Simulation summary

At the LDA on r2SCAN+rVV10 geometries level, a vacuum-separated Hf0.5Zr0.5O2 (001) slab containing 6 cation planes and constructed from the antipolar orthorhombic structure (space group Pbca) (Miller indices referred to a 10.0 × 5.2 × 5.1 Å cell, Hf and Zr alternating plane by plane, unpassivated, 1 Sr on Hf sites and 1 O vacancy per 53 Å² surface cell, dopants in the central layers) (remark: not checked against measurements; the doped film is only metastable; includes a rearrangement of a face) shows a ΔE_sol (host + rock-salt SrO → doped host + monoclinic HfO2) of 0.829 eV per Sr and a magnitude of the change in the vacuum-level step ΔE_vac due to doping of 0.24 eV.